Computed values

* isolated neutral Ne–Ta atom pair, lowest electronic state found, classical scattering, repulsive part of the potential, vs. center-of-mass energy: scalar-relativistic LDA (remark: not checked against measurements) elastic momentum-transfer cross section Qm at 100 eV 3.22 Å², elastic momentum-transfer cross section Qm at 300 eV 1.93 Å², elastic momentum-transfer cross section Qm at 1000 eV 1.02 Å², elastic momentum-transfer cross section Qm at 3000 eV 0.508 Å²
* isolated neutral Se–Br atom pair, lowest electronic state found, classical scattering, repulsive part of the potential, vs. center-of-mass energy: scalar-relativistic CCSD(T) (remark: not checked against measurements) elastic momentum-transfer cross section Qm at 100 eV 4.36 Å², elastic momentum-transfer cross section Qm at 300 eV 2.65 Å², elastic momentum-transfer cross section Qm at 1000 eV 1.43 Å²
* isolated neutral Rh–In atom pair, lowest electronic state found, classical scattering, repulsive part of the potential, vs. center-of-mass energy: scalar-relativistic PBE0 (remark: not checked against measurements) elastic momentum-transfer cross section Qm at 100 eV 5.23 Å², elastic momentum-transfer cross section Qm at 300 eV 3.36 Å², elastic momentum-transfer cross section Qm at 1000 eV 1.88 Å², elastic momentum-transfer cross section Qm at 3000 eV 1.04 Å²
* an isolated pair of neutral Y and Zr atoms, lowest electronic state found, classical scattering by the repulsive part of the potential, by centre-of-mass energy: scalar-relativistic ωB97M-V (remark: not checked against measurements) elastic momentum-transfer cross section Qm at 100 eV 4.91 Å², elastic momentum-transfer cross section Qm at 300 eV 3.11 Å², elastic momentum-transfer cross section Qm at 1000 eV 1.66 Å², elastic momentum-transfer cross section Qm at 3000 eV 0.859 Å²
* isolated neutral Li–Ru atom pair, lowest electronic state found, classical scattering, repulsive part of the potential, vs. center-of-mass energy: scalar-relativistic r2SCAN (remark: not checked against measurements) elastic momentum-transfer cross section Qm at 100 eV 1.89 Å², elastic momentum-transfer cross section Qm at 300 eV 1.01 Å², elastic momentum-transfer cross section Qm at 1000 eV 0.444 Å², elastic momentum-transfer cross section Qm at 3000 eV 0.173 Å²
* isolated neutral C–Zr atom pair, lowest electronic state found, classical scattering, repulsive part of the potential, vs. center-of-mass energy: scalar-relativistic Hartree-Fock (remark: not checked against measurements) elastic momentum-transfer cross section Qm at 100 eV 2.49 Å², elastic momentum-transfer cross section Qm at 300 eV 1.46 Å², elastic momentum-transfer cross section Qm at 1000 eV 0.671 Å², elastic momentum-transfer cross section Qm at 3000 eV 0.290 Å²
* isolated neutral Ar–As atom pair, lowest electronic state found, classical scattering, repulsive part of the potential, vs. center-of-mass energy: scalar-relativistic Hartree-Fock (remark: not checked against measurements) elastic momentum-transfer cross section Qm at 100 eV 3.94 Å², elastic momentum-transfer cross section Qm at 300 eV 2.25 Å², elastic momentum-transfer cross section Qm at 1000 eV 1.09 Å², elastic momentum-transfer cross section Qm at 3000 eV 0.527 Å²
* isolated neutral Nb–Lu atom pair, lowest electronic state found, classical scattering, repulsive part of the potential, vs. center-of-mass energy: scalar-relativistic ωB97M-V (remark: not checked against measurements) elastic momentum-transfer cross section Qm at 100 eV 4.79 Å², elastic momentum-transfer cross section Qm at 300 eV 3.15 Å², elastic momentum-transfer cross section Qm at 1000 eV 1.84 Å², elastic momentum-transfer cross section Qm at 3000 eV 1.03 Å²
* isolated neutral Cr–Xe atom pair, lowest electronic state found, classical scattering, repulsive part of the potential, vs. center-of-mass energy: scalar-relativistic CCSD(T) (remark: not checked against measurements; less sure, as one determinant describes the pair poorly) elastic momentum-transfer cross section Qm at 100 eV 4.79 Å², elastic momentum-transfer cross section Qm at 300 eV 2.92 Å², elastic momentum-transfer cross section Qm at 1000 eV 1.51 Å², elastic momentum-transfer cross section Qm at 3000 eV 0.784 Å²
* isolated neutral Ti–Mn atom pair, lowest electronic state found, classical scattering, repulsive part of the potential, vs. center-of-mass energy: scalar-relativistic PBE0 (remark: not checked against measurements) elastic momentum-transfer cross section Qm at 100 eV 2.78 Å², elastic momentum-transfer cross section Qm at 300 eV 1.76 Å², elastic momentum-transfer cross section Qm at 1000 eV 0.983 Å², elastic momentum-transfer cross section Qm at 3000 eV 0.487 Å²
* isolated neutral Fe–Rb atom pair, lowest electronic state found, classical scattering, repulsive part of the potential, vs. center-of-mass energy: scalar-relativistic CCSD(T) (remark: not checked against measurements; less sure, as one determinant describes the pair poorly) elastic momentum-transfer cross section Qm at 100 eV 3.81 Å², elastic momentum-transfer cross section Qm at 300 eV 2.38 Å², elastic momentum-transfer cross section Qm at 1000 eV 1.31 Å², elastic momentum-transfer cross section Qm at 3000 eV 0.664 Å²
* an isolated pair of neutral Mn and Hg atoms, lowest electronic state found, classical scattering by the repulsive part of the potential, by centre-of-mass energy: scalar-relativistic CCSD(T) (remark: not checked against measurements) elastic momentum-transfer cross section Qm at 100 eV 4.74 Å², elastic momentum-transfer cross section Qm at 300 eV 2.89 Å²
* an isolated pair of neutral P and Bi atoms, lowest electronic state found, classical scattering by the repulsive part of the potential, by centre-of-mass energy: scalar-relativistic Hartree-Fock (remark: not checked against measurements) elastic momentum-transfer cross section Qm at 100 eV 4.60 Å², elastic momentum-transfer cross section Qm at 300 eV 2.77 Å², elastic momentum-transfer cross section Qm at 1000 eV 1.47 Å², elastic momentum-transfer cross section Qm at 3000 eV 0.737 Å²
* an isolated pair of neutral Pd and In atoms, lowest electronic state found, classical scattering by the repulsive part of the potential, by centre-of-mass energy: scalar-relativistic r2SCAN (remark: not checked against measurements) elastic momentum-transfer cross section Qm at 100 eV 5.30 Å², elastic momentum-transfer cross section Qm at 300 eV 3.42 Å², elastic momentum-transfer cross section Qm at 1000 eV 1.91 Å², elastic momentum-transfer cross section Qm at 3000 eV 1.05 Å²
* isolated neutral O–Tl atom pair, lowest electronic state found, classical scattering, repulsive part of the potential, vs. center-of-mass energy: scalar-relativistic LDA (remark: not checked against measurements) elastic momentum-transfer cross section Qm at 100 eV 3.19 Å², elastic momentum-transfer cross section Qm at 300 eV 1.95 Å², elastic momentum-transfer cross section Qm at 1000 eV 1.01 Å², elastic momentum-transfer cross section Qm at 3000 eV 0.487 Å²
* isolated neutral Ne–Te atom pair, lowest electronic state found, classical scattering, repulsive part of the potential, vs. center-of-mass energy: scalar-relativistic ωB97M-V (remark: not checked against measurements) elastic momentum-transfer cross section Qm at 100 eV 3.44 Å², elastic momentum-transfer cross section Qm at 300 eV 2.11 Å², elastic momentum-transfer cross section Qm at 1000 eV 1.03 Å², elastic momentum-transfer cross section Qm at 3000 eV 0.483 Å²
* isolated neutral Se–Nb atom pair, lowest electronic state found, classical scattering, repulsive part of the potential, vs. center-of-mass energy: scalar-relativistic PBE0 (remark: not checked against measurements) elastic momentum-transfer cross section Qm at 100 eV 4.62 Å², elastic momentum-transfer cross section Qm at 300 eV 2.86 Å², elastic momentum-transfer cross section Qm at 1000 eV 1.51 Å², elastic momentum-transfer cross section Qm at 3000 eV 0.809 Å²
* an isolated pair of neutral C and O atoms, lowest electronic state found, classical scattering by the repulsive part of the potential, by centre-of-mass energy: scalar-relativistic MP2 (remark: not checked against measurements) elastic momentum-transfer cross section Qm at 100 eV 1.10 Å², elastic momentum-transfer cross section Qm at 300 eV 0.624 Å², elastic momentum-transfer cross section Qm at 1000 eV 0.230 Å², elastic momentum-transfer cross section Qm at 3000 eV 0.0758 Å²
* isolated neutral W–Hg atom pair, lowest electronic state found, classical scattering, repulsive part of the potential, vs. center-of-mass energy: scalar-relativistic MP2 (remark: not checked against measurements; less sure, as one determinant describes the pair poorly) elastic momentum-transfer cross section Qm at 100 eV 5.73 Å², elastic momentum-transfer cross section Qm at 300 eV 3.76 Å²
* an isolated pair of neutral Sn and Sb atoms, lowest electronic state found, classical scattering by the repulsive part of the potential, by centre-of-mass energy: scalar-relativistic CCSD(T) (remark: not checked against measurements) elastic momentum-transfer cross section Qm at 100 eV 5.55 Å², elastic momentum-transfer cross section Qm at 300 eV 3.64 Å²
* isolated neutral Mg–Pd atom pair, lowest electronic state found, classical scattering, repulsive part of the potential, vs. center-of-mass energy: scalar-relativistic PBE0 (remark: not checked against measurements) elastic momentum-transfer cross section Qm at 100 eV 3.56 Å², elastic momentum-transfer cross section Qm at 300 eV 2.13 Å², elastic momentum-transfer cross section Qm at 1000 eV 1.05 Å², elastic momentum-transfer cross section Qm at 3000 eV 0.502 Å²
* isolated neutral Ni–Ge atom pair, lowest electronic state found, classical scattering, repulsive part of the potential, vs. center-of-mass energy: scalar-relativistic ωB97M-V (remark: not checked against measurements) elastic momentum-transfer cross section Qm at 100 eV 3.56 Å², elastic momentum-transfer cross section Qm at 300 eV 2.27 Å², elastic momentum-transfer cross section Qm at 1000 eV 1.22 Å², elastic momentum-transfer cross section Qm at 3000 eV 0.616 Å²
* isolated neutral Ga–Br atom pair, lowest electronic state found, classical scattering, repulsive part of the potential, vs. center-of-mass energy: scalar-relativistic LDA (remark: not checked against measurements) elastic momentum-transfer cross section Qm at 100 eV 3.88 Å², elastic momentum-transfer cross section Qm at 300 eV 2.42 Å², elastic momentum-transfer cross section Qm at 1000 eV 1.36 Å², elastic momentum-transfer cross section Qm at 3000 eV 0.706 Å²
* isolated neutral B–K atom pair, lowest electronic state found, classical scattering, repulsive part of the potential, vs. center-of-mass energy: scalar-relativistic PBE0 (remark: not checked against measurements) elastic momentum-transfer cross section Qm at 100 eV 2.05 Å², elastic momentum-transfer cross section Qm at 300 eV 1.04 Å², elastic momentum-transfer cross section Qm at 1000 eV 0.403 Å², elastic momentum-transfer cross section Qm at 3000 eV 0.150 Å²
* isolated neutral Ar–In atom pair, lowest electronic state found, classical scattering, repulsive part of the potential, vs. center-of-mass energy: scalar-relativistic LDA (remark: not checked against measurements) elastic momentum-transfer cross section Qm at 100 eV 4.37 Å², elastic momentum-transfer cross section Qm at 300 eV 2.57 Å², elastic momentum-transfer cross section Qm at 1000 eV 1.35 Å², elastic momentum-transfer cross section Qm at 3000 eV 0.663 Å²
* isolated neutral Ni–Y atom pair, lowest electronic state found, classical scattering, repulsive part of the potential, vs. center-of-mass energy: scalar-relativistic r2SCAN (remark: not checked against measurements) elastic momentum-transfer cross section Qm at 100 eV 3.65 Å², elastic momentum-transfer cross section Qm at 300 eV 2.35 Å², elastic momentum-transfer cross section Qm at 1000 eV 1.36 Å², elastic momentum-transfer cross section Qm at 3000 eV 0.713 Å²
* isolated neutral Co–Mo atom pair, lowest electronic state found, classical scattering, repulsive part of the potential, vs. center-of-mass energy: scalar-relativistic PBE0 (remark: not checked against measurements) elastic momentum-transfer cross section Qm at 100 eV 3.58 Å², elastic momentum-transfer cross section Qm at 300 eV 2.34 Å², elastic momentum-transfer cross section Qm at 1000 eV 1.36 Å², elastic momentum-transfer cross section Qm at 3000 eV 0.725 Å²
* isolated neutral V–Ba atom pair, lowest electronic state found, classical scattering, repulsive part of the potential, vs. center-of-mass energy: scalar-relativistic ωB97M-V (remark: not checked against measurements) elastic momentum-transfer cross section Qm at 100 eV 4.59 Å², elastic momentum-transfer cross section Qm at 300 eV 2.84 Å², elastic momentum-transfer cross section Qm at 1000 eV 1.49 Å², elastic momentum-transfer cross section Qm at 3000 eV 0.775 Å²
* an isolated pair of neutral Mg and S atoms, lowest electronic state found, classical scattering by the repulsive part of the potential, by centre-of-mass energy: scalar-relativistic r2SCAN (remark: not checked against measurements) elastic momentum-transfer cross section Qm at 100 eV 2.67 Å², elastic momentum-transfer cross section Qm at 300 eV 1.43 Å², elastic momentum-transfer cross section Qm at 1000 eV 0.663 Å², elastic momentum-transfer cross section Qm at 3000 eV 0.263 Å²
* an isolated pair of neutral Kr and Bi atoms, lowest electronic state found, classical scattering by the repulsive part of the potential, by centre-of-mass energy: scalar-relativistic PBE0 (remark: not checked against measurements) elastic momentum-transfer cross section Qm at 100 eV 5.77 Å², elastic momentum-transfer cross section Qm at 300 eV 3.59 Å², elastic momentum-transfer cross section Qm at 1000 eV 2.02 Å², elastic momentum-transfer cross section Qm at 3000 eV 1.10 Å²
* an isolated pair of neutral Be and Ir atoms, lowest electronic state found, classical scattering by the repulsive part of the potential, by centre-of-mass energy: scalar-relativistic MP2 (remark: not checked against measurements) elastic momentum-transfer cross section Qm at 100 eV 2.33 Å², elastic momentum-transfer cross section Qm at 300 eV 1.34 Å², elastic momentum-transfer cross section Qm at 1000 eV 0.634 Å², elastic momentum-transfer cross section Qm at 3000 eV 0.282 Å²
* an isolated pair of neutral Sb and Hg atoms, lowest electronic state found, classical scattering by the repulsive part of the potential, by centre-of-mass energy: scalar-relativistic PBE0 (remark: not checked against measurements) elastic momentum-transfer cross section Qm at 100 eV 5.86 Å², elastic momentum-transfer cross section Qm at 300 eV 3.89 Å², elastic momentum-transfer cross section Qm at 1000 eV 2.26 Å², elastic momentum-transfer cross section Qm at 3000 eV 1.27 Å²